Calculated properties

Task: estimate the r²SCAN with HSE06 band edges result for the Sn_{Zn} defect in zinc blende ZnS.
Answer: maximum stable charge state 2 e and lowest stable charge state q 0.00 e

Task: estimate the HSE06 result for the Mn_{Al} defect in gallium aluminum nitride GaAl7N8 in Cm (an ordered alloy, on the 4b site with 4 N neighbours at a mean 1.89 Å) (remark: this method missed its lab check).
Answer: maximum stable charge state 2 e and lowest stable charge state q -1 e

Task: estimate the DD-RSH-CAM result for the Ta_{Al} defect in rhombohedral LaAlO3.
Answer: maximum stable charge state 2 e

Q: What does r²SCAN with HSE06 band edges give for the Er_{Zn} defect in magnesium zinc oxide MgZnO2 in Pmc2_1 (an ordered alloy) (remark: a further charge may be stable; this method missed its lab check)?
A: The maximum stable charge state is 1 e and the lowest stable charge state q is 0.00 e.

Q: What does r²SCAN with HSE06 band edges give for the Zn_{In} defect in indium aluminum phosphide InAl3P4 in P-43m (an ordered alloy) (remark: this method missed its lab check)?
A: The maximum stable charge state is 0.00 e and the lowest stable charge state q is -1 e.

Q: What does DD-RSH-CAM give for the Re_{Be} defect in wurtzite BeO (remark: a further charge may be stable; the carriers may be the host's own; a charge may not be stable)?
A: The maximum stable charge state is 5 e.

Q: What does r²SCAN+rVV10 with HSE06 band edges give for the Cu_{Bi} defect in rhombohedral Bi2Se3 in R-3m (remark: a further charge may be stable; this method missed its lab check)?
A: The maximum stable charge state is 0.00 e and the lowest stable charge state q is -2 e.

Q: What does DD-RSH-CAM give for the Ge_{Sb} defect in Al2SbAs in P-4m2 (an ordered alloy) (remark: this method missed its lab check)?
A: The maximum stable charge state is 0.00 e and the lowest stable charge state q is -1 e.

Task: estimate the DD-RSH-CAM result for interstitial B in MgZnSe2 in P-4m2 (an ordered alloy) (remark: a lower state may be missing; this method missed its lab check).
Answer: maximum stable charge state 3 e and lowest stable charge state q -1 e

Q: What does r²SCAN with HSE06 band edges give for the N_{Se} defect in magnesium zinc selenide MgZn7Se8 in F-43m (an ordered alloy, on the 16e site with 3 Zn + 1 Mg neighbours at a mean 2.47 Å) (remark: a further charge may be stable; this method missed its lab check)?
A: The maximum stable charge state is 0.00 e and the lowest stable charge state q is -1 e.

Task: estimate the DD-RSH-CAM result for the Na_{Ga} defect in gallium aluminum arsenide Ga7AlAs8 in F-43m (an ordered alloy, on the 24g site with 4 As neighbours at a mean 2.46 Å) (remark: a lower state may be missing; a further charge may be stable).
Answer: maximum stable charge state 0.00 e and lowest stable charge state q -2 e

Q: What does HSE06 give for the Pd_{i} defect in cadmium telluride CdTe (remark: a lower state may be missing; a further charge may be stable; this method missed its lab check)?
A: The maximum stable charge state is 1 e and the lowest stable charge state q is 0.00 e.

Task: estimate the DD-RSH-CAM result for Mn on Al's site in GaAlSb2 in P-4m2 (an ordered alloy) (remark: this method missed its lab check).
Answer: maximum stable charge state 0.00 e and lowest stable charge state q -1 e

Q: What does r²SCAN with HSE06 band edges give for Pt on Hf's site in HfZrO4 in Cmmm?
A: The maximum stable charge state is 2 e and the lowest stable charge state q is -4 e.

Task: estimate the HSE06 result for the Re_{Y} defect in yttrium aluminum garnet (Y3Al5O12).
Answer: maximum stable charge state 3 e and lowest stable charge state q -2 e

Task: estimate the HSE06 result for Cr on Al's site in Al7BN8 in Cm (an ordered alloy, on the 4b site with 4 N neighbours at a mean 1.90 Å) (remark: a charge may not be stable; this method missed its lab check).
Answer: maximum stable charge state 3 e

Task: estimate the r²SCAN with HSE06 band edges result for the Mo_{i} defect in Si2CN4 in Aea2 (remark: a lower state may be missing).
Answer: maximum stable charge state 3 e

Q: What does HSE06 give for Ag on Zr's site in PbZrO3 in Pbam (remark: a charge may not be stable; the carriers may be the host's own)?
A: The maximum stable charge state is 1 e.

Q: What does HSE06 give for the K_{i} defect in indium antimonide InSb (remark: a lower state may be missing; this method missed its lab check)?
A: The maximum stable charge state is 1 e and the lowest stable charge state q is 0.00 e.

Task: estimate the HSE06 result for Bi at the Al position in ordered In0.75Al0.25As in P-43m, cubic (atomically ordered alloy) (remark: a charge may not be stable).
Answer: maximum stable charge state 2 e

Task: estimate the DD-RSH-CAM result for the W_{i} defect in BiSbTe3 in P2/m (an ordered alloy) (remark: a lower state may be missing; a further charge may be stable; this method missed its lab check).
Answer: maximum stable charge state 3 e and lowest stable charge state q 0.00 e

Task: estimate the HSE06 result for Mo on Ga's site in Ga3AlP4 in P-43m (an ordered alloy).
Answer: maximum stable charge state 1 e and lowest stable charge state q -1 e

Q: What does r²SCAN with HSE06 band edges give for interstitial Pt in Zn4SeS3 in P-43m (an ordered alloy) (remark: a lower state may be missing)?
A: The maximum stable charge state is 2 e and the lowest stable charge state q is 0.00 e.

Q: What does HSE06 give for the Ce_{Ti} defect in cubic perovskite SrTiO3 (remark: the carriers may be the host's own; a charge may not be stable; not checked against measurements)?
A: The maximum stable charge state is 2 e.

Q: What does HSE06 give for Ca on Li's site in ferroelectric LiTaO3 in R3c (remark: a lower state may be missing; a further charge may be stable; this method missed its lab check)?
A: The maximum stable charge state is 1 e and the lowest stable charge state q is 0.00 e.

Task: estimate the r²SCAN with HSE06 band edges result for the Se_{As} defect in luzonite-type Ga3AlAs4 (an ordered alloy) (remark: this method missed its lab check).
Answer: maximum stable charge state 1 e and lowest stable charge state q 0.00 e

Q: What does DD-RSH-CAM give for the Hf_{In} defect in indium aluminum phosphide InAlP2 in P-4m2 (remark: a further charge may be stable; this method missed its lab check)?
A: The maximum stable charge state is 1 e and the lowest stable charge state q is 0.00 e.

Q: What does DD-RSH-CAM give for the Cl_{S} defect in galena (PbS) in Fm-3m (remark: a further charge may be stable; this method missed its lab check)?
A: The maximum stable charge state is 1 e and the lowest stable charge state q is 0.00 e.

Q: What does r²SCAN with HSE06 band edges give for As on Al's site in GaAl3P4 in P-43m (an ordered alloy)?
A: The maximum stable charge state is 2 e and the lowest stable charge state q is 0.00 e.

Q: What does HSE06 give for Ni on Al's site in CuAu-ordered GaAlAs2 in P-4m2 (an ordered alloy) (remark: this method missed its lab check)?
A: The maximum stable charge state is 0.00 e.

Task: estimate the HSE06 result for the Ni_{In} defect in indium aluminum arsenide InAl3As4 in P-43m (an ordered alloy) (remark: this method missed its lab check).
Answer: maximum stable charge state 0.00 e and lowest stable charge state q -2 e

Q: What does r²SCAN with HSE06 band edges give for the Cd_{B} defect in zinc blende BP (remark: this method missed its lab check)?
A: The maximum stable charge state is 1 e and the lowest stable charge state q is -1 e.